DFT results

According to r2SCAN, the recoil ejection of H from the surface of amorphous HfO2 with 6.7 OH per nm² (kick along the outward normal to the H atom, which has 1 H-O bond to the surface and is outermost, 1.19 nm² cell at 0 K) (remark: not checked against measurements; a learned potential made the glass) has an unrelaxed binding energy of H (cost of removal as a neutral atom, all atoms fixed) of 5.12 eV.